DFT results

La-Pd-Pt-Au compound LaPdPt₂Au₂ (No. 65) by r2SCAN -> formation energy -0.68 eV per atom
Ca-Mg-Ag compound CaMgAg₆ (No. 123) by r2SCAN -> formation energy -0.11 eV per atom